Calculated properties

compound & symmetry & system & theory & density of states within about 0.4 eV of the Fermi level [states/eV per atom] \\
\hline
Sc$_5$SbTe$_4$ & I4/m, no. 87 & Se on the Te site, 1 in 12 & PBEsol & 0.639 \\
Mg2Ge & P31m & neutral H interstitial, 27-atom cell & HISS & 0.132 \\
AlZn$_2$Ba$_2$ & C2/m, no. 12 & - & PBEsol & 0.772 \\
ordered Ba$_{0.75}$Sr$_{0.25}$PtIn$_2$ & Cm, no. 8 & - & r2SCAN & 0.406 \\
Hf5Te4 & I4/m & I substituting for Te, 1 in 12 & r2SCAN+D3(BJ)-ATM & 0.515 \\
Cu$_3$Co$_2$Hf$_3$ & P31m, no. 157 & - & PBEsol & 0.768 \\
Sn$_2$Mg$_6$Sr & P4/mmm, no. 123 & neutral vacant Mg site (site 3 of 3), 36-atom cell & BEEF-vdW & 0.358 \\
Ca2ZnNSb & P4/mmm & neutral Zn vacancy, 30-atom cell & v2-sregTM & 0.246 \\
ZnCu$_2$Sc$_2$ & P4/mbm, no. 127 & Ag on the Zn site, 1 in 6 & PBEsol & 0.802 \\
W2O3 & R-3c & - & r2SCAN & 0.102 \\
Zn$_2$Cu$_2$Ca$_3$Sb$_4$ & P$\bar{3}$m1, no. 164 & neutral Zn antisite on the Sb site (4-fold site), 44-atom cell & AM05 & 0.179 \\
Sc2Pt3Sn & P-3m1 & - & vdW-DF3-opt2 & 0.488 \\